Computed values

| compound | space group | case | theory | remark | result |
|---|---|---|---|---|---|
| YbMn2AsN | No. 63 | - | r²SCAN | - | net magnetization 0.00 μB per atom |
| CoRu7 | No. 187 | - | r²SCAN | - | V/N 13.2 Å³/atom |
| TbGa3(10-11) surface | No. 194 | - | r²SCAN | - | E_vac − E_F 4.15 eV |
| CoNbO4 | C2/m | neutral O vacancy, O-rich | r²SCAN | - | ΔE_f 3.92 eV |
| V3Be2Si | No. 63 | - | r²SCAN | - | rigidity modulus 101 GPa; E 256 GPa |
| MgBe2F6 | C2 | - | r²SCAN+U, scaled to measurement | - | r²SCAN+U emission energy E_em of Mn²⁺ 2.45 eV |
| MnFeSnSb2(PO4)6 | No. 146 | - | r²SCAN+U | - | formation energy from the elements -2.19 eV atom⁻¹ |
| Mn5Fe5Ga2 | No. 12 | - | r²SCAN | - | rigidity modulus 55 GPa; E 144 GPa |
| Fe3V2O8(AsO4) | Cmcm | (021) surface | r²SCAN+U | may be polar | surface energy per unit area 0.89 J/m² |
| Ba6Sr4V6O25 | No. 1 | - | HSE06 | - | calculated direct band gap 3.68 eV |
| TbLu3Fe4Si8 | No. 6 | - | r²SCAN | 4f moments left out | net magnetization 0.00 μB per atom |
| MnFe6Ge6 | No. 191 | - | r²SCAN | - | formation energy of the most stable exchange antisite pair 0.79 eV |
| Be2Ge2AsP3 | No. 5 | - | r²SCAN | - | V/N 18.0 Å³/atom |
| SnV2O6 | No. 162 | - | r²SCAN | - | B_0 225 GPa |
| Sc4Ge2C | I4/mmm | - | PBEsol | - | calculated bandgap 0.00 eV |
| V3ON3 | I-4 | - | r²SCAN | - | V/N 9.7 Å³/atom |